With r²SCAN, we obtain for an N vacancy in a TiN(001)–a-ZrO2–TiN(001) sandwich containing 5.2 surplus O atoms per nm² (electrode side of interface 1, 4.3 Å from the interface, 6 Ti neighbours, 8.6×10¹³ /cm²) (remark: one site in one model; only its sign was checked against measurements) an electron barrier shift (positive for an increase in effective work function) of 0.02 eV.
Calculations on interstitial F in an amorphous SiO2 stack with Ru(0001) electrodes on both sides and 1.1 extra O per nm² (3.5 Å deep in the electrode from interface 2, areal density 10.5×10¹³ cm⁻²) with r²SCAN (remark: one site in one model; only its sign was checked against measurements) yield an electron barrier shift (positive for an increase in effective work function) of -0.03 eV.